DFT results

Al3Zr [I4/mmm], free-standing 1.08 nm thick (001) film, D023 structure, 7 atomic layers, both faces Al-terminated and cut 2.14 Å above the next Al/Zr layer, 300 K, current along [110] by r2SCAN (remark: not checked against measurements) => width-normalised Sharvin conductance G_Sh/W 7.76 G₀/nm, ballistic conductance per unit area 0.559 ×10¹⁵ S/m², ballistic conductance per unit area normalised by its bulk value 1.30, (σ/τ)/(σ/τ)_bulk at equal constant τ 1.19
monoclinic IGZO [P2/m], Sn_Ga-Vac_Zn associate, ordered-cation model, N↑ − N↓ equivalent to 1 μB at q = +2 and 0 μB at q = +1 by HISS (remark: one charge is never the lowest (negative U); such barriers missed their lab check, and real ones can be far lower) => classical electron capture barrier at charge +2 from the configuration coordinate diagram 0.08 eV, Marcus barrier height for electron trapping at the defect with charge +2 0.10 eV, hole capture barrier E_b (classical, CCD, initial charge state q = +1) 0.00 eV, hole capture barrier from Marcus theory (initial charge state +1) 0.00 eV
amorphous In-Zn mixed oxide with a molar In-to-Zn ratio of 1:2, Zn atom (bonded to 4 O at 1.95 to 2.02 Å) (the higher in coupling of 2 such), sample 7, generated by quenching, no defect introduced by r2SCAN (remark: such values missed their lab check; a learned potential made the glass) => C_Q (e²qQ/h) of ⁶⁷Zn 9.5 MHz, electric-field-gradient (EFG) asymmetry η 0.67
migration of hafnium in the plane of the coincidence interface between Ir(111) and the Ti-terminated (111) face of TiN, domain-matched at 16:13 surface unit cells, 13.9° twist, TiN carrying strains of 0.8% and 0.8% by PBEsol (remark: the same calculation in r2SCAN missed its lab check; an idealized interface; metastable, as the host can rebuild around the defect) => energy of the Hf–vacancy complex on Ir sites above the most stable Hf configuration there 1.21 eV
hexagonal La2O3 [P-3m1], F on O's site next to Ge on La's site, charge +1, spin 1/2, on the O site with 6 La at a mean 2.73 Å, about Cs symmetry, nucleus: O with 1 Ge at 1.93 Å and 3 La at 2.50 to 2.58 Å, 1.93 Å from the atom with the most spin by r2SCAN on HSE06 geometries (remark: this charge is never the stable one) => nuclear quadrupole coupling constant of ¹⁷O -4.53 MHz, integrated spin magnetization in the atom's Voronoi volume 0.138 electrons
bilayer of H-MoSTe (S-Mo-Te from the bottom) on H-MoSTe (Te-Mo-S from the bottom) midway between AbA BaB and AbA CbC stacking, atomic planes listed from the bottom, A/B/C for anions and a/b/c for cations by r2SCAN+rVV10 (remark: not checked against measurements) => total energy relative to the AbA BaB configuration 13.39 meV per unit cell, vdW gap d_vdW (atomic plane to atomic plane) 3.130 Å
orthorhombic titanium disilicide [Cmcm], vacancy-mediated migration of Nb, substituting for Ti, with an Ti vacancy partner, cell setting a < c < b by PBEsol on r2SCAN geometries (remark: not checked against measurements; an upper bound; activation energies built on it missed their lab check) => activation energy for migration in the [100] direction 5.69 eV, upper estimate of the hopping barrier for two-dimensional migration within the (010) plane 5.69 eV, upper bound on the barrier to 3D long-range migration, E_m 7.55 eV, energy of the highest solute–vacancy exchange transition state above the lowest-energy solute–vacancy pair 4.49 eV
amorphous In-Zn mixed oxide with a molar In-to-Zn ratio of 1:5, Zn atom (bonded to 3 O and 1 H; to 4 O without the defect; 1.72 Å from the defect) at interstitial H (charge -1; as H on metal; nearest metals Zn at 1.7 Å, Zn at 1.7 Å, Zn at 2.1 Å, Zn at 2.6 Å and In at 3.1 Å) by r2SCAN (remark: not checked against measurements; a learned potential made the glass; usually not the lowest form at this charge; without the cell's charged background, about 0.2 eV higher per unit of positive charge; with the core hole its sign may differ) => ΔE_B(Zn 1s, initial state) with respect to the pristine-film Zn average 0.34 eV, change in the atom's initial-state Zn 1s binding energy on introducing the defect 0.06 eV
cubic yttrium oxide [Ia-3], Bi_Y center, 6-fold O-coordinated Y site, mean distance 2.28 Å, total magnetic moment 1 μB for q = -3 and 0 μB for q = -4 by HISS + one-dimensional multiphonon theory with HSE06 coupling (remark: one charge is never the lowest (negative U); it has rearranged away from the named sites; the same atoms are lower as another defect; the repulsion is overstated; such values missed their lab check badly, and real capture can be far faster) => direct multiphonon electron capture cross-section at 300 K, charge state -3 1.2e-23 cm²
non-crystalline In–Ga–Zn oxide with [In]:[Ga]:[Zn] = 1:4:1, O atom (bonded to 3 Ga; 3.02 Å from the defect) at interstitial H (charge -1; as a hydroxyl; nearest metals Ga at 2.3 Å, Zn at 2.6 Å, Ga at 2.6 Å, In at 2.8 Å and Zn at 2.9 Å) by r2SCAN (remark: not checked against measurements; a learned potential made the glass; metals trap two of the electrons, and in HSE06 such forms are almost never as stable as charge +1; includes a lasting rearrangement of the glass; without the cell's charged background, about 0.2 eV higher per unit of positive charge; with the core hole its sign may differ) => ΔE_B(O 1s, initial state) with respect to the pristine-film O average 0.59 eV, change in the atom's initial-state O 1s binding energy on introducing the defect -0.04 eV
missing O atom near the interface of amorphous HfO2 with amorphous Al2O3, in the amorphous Al2O3, 0.1 Å away from interface 1 by r2SCAN (remark: one site in one model; the glass itself may hold the carrier; a lower structure may be missing; the same calculation in HSE06 missed its lab check) => (+2/0) charge transition level above the VBM of amorphous HfO2 3.76 eV
tetragonal (P42/nmc) Hf0.5Zr0.5O2 with Mg on 6.25% of the cation sites and Ta on 12.5% of the cation sites, stress-free, one quasi-random Hf13Zr13Ta4Mg2O64 cell by r2SCAN+rVV10 (remark: not checked against measurements; the tetragonal cell is distorted, and is tetragonal only on average) => polycrystalline bulk modulus in the Hill approximation 202 GPa, arithmetic mean of the Voigt and Reuss shear moduli 65 GPa